| compound | symmetry | system | method | remark | formation energy [eV] |
|---|---|---|---|---|---|
| ordered Mg0.2Zn0.8O | R-3m | neutral missing oxygen atom (v_O) (site 1 of 3), 40-atom supercell, elemental reference states | PBEsol+D3(BJ) | doubtful: it includes the strain energy of another functional's geometry | 5.4 |
| AlGa2P3 | P3m1 | neutral antisite phosphorus on the gallium sublattice (P_Ga) (site 2 of 2), 24-atom supercell, elemental reference states | PET-OMat-S (machine-learned potential) | - | 2.4 |
| B1 PbS | - | neutral lithium interstitial defect (Li_i), 32-atom simulation cell, Pb-rich chemical potentials | rSCAN | - | -0.2 |
| C4NbTi3 | R-3m | neutral missing carbon atom (v_C) (next to 6 Ti), 32-atom supercell, elemental reference states | LDA | - | 0.9 |
| ordered Sc0.25In0.75N | Pm-3m | neutral missing nitrogen atom (v_N) (next to 4 In and 2 Sc), 32-atom supercell, elemental reference states | LDA | doubtful: it includes the strain energy of another functional's geometry | 2.1 |
| SiO2 | P6322 | neutral Li interstitial, 36-atom cell, Si-rich | PBEsol | doubtful: it includes the strain energy of another functional's geometry | 1.7 |
| AgAu | P-6m2 | neutral gold self-interstitial (Au_i), 36-atom simulation cell, Ag-rich chemical potentials | PET-OMAD-S (machine-learned potential) | - | 4.4 |
| Cu4PtY | F-43m | neutral antisite copper on the yttrium sublattice (Cu_Y), 24-atom supercell, elemental reference states | PET-OMat-S (machine-learned potential) | - | 2.7 |
| Pb3SSeTe | P3m1 | neutral antisite selenium on the lead sublattice (Se_Pb) (next to 3 S and 3 Se), 24-atom supercell, elemental reference states | PBE | doubtful: it includes the strain energy of another functional's geometry | 2.2 |
| MoSi2C3 | P3m1 | neutral Mo vacancy (site 1 of 2), 48-atom cell, from the pure elements | PET-OMat-S (machine-learned potential) | - | 2.5 |
| IrO4W | Cmmm | neutral hydrogen interstitial defect (H_i), 24-atom supercell, elemental reference states | PBE | doubtful: it includes the strain energy of another functional's geometry | 0.8 |
| ordered In0.5Ga1.5O3 | R3 | neutral antisite indium on the gallium sublattice (In_Ga) (site 2 of 3), 40-atom supercell, elemental reference states | LDA | doubtful: it includes the strain energy of another functional's geometry | 0.9 |
| MoS3SeW | P3m1 | neutral antisite molybdenum on the tungsten sublattice (Mo_W), 24-atom supercell, elemental reference states | PBE+D3(BJ) | - | -0.3 |
| RuNi | R-3m | neutral Ni-on-Ru antisite, 32-atom cell, Ru-rich | PET-OMAD-S (machine-learned potential) | - | -0.7 |
| AlSbSe3 | P3m1 | neutral missing aluminum atom (v_Al), 35-atom supercell, elemental reference states | PET-OMat-S+D3(BJ) (machine-learned potential) | - | 1.8 |
| Au3Mg2 | P-3m1 | neutral Au-on-Mg antisite, 30-atom cell, Mg-rich | MS2 | doubtful: it includes the strain energy of another functional's geometry | 1.5 |